Sc$_{3}$AsS$_{2}$ (P$\bar{3}$m1, no. 164), P replacing As (PAs), site fraction 1/4 by PBEsol -> energy of substitution -0.40 eV
V2Ir3Al (P4/mmm), Ga substituting for Al, 1 in 4 by HSE06 -> energy of substitution 1.03 eV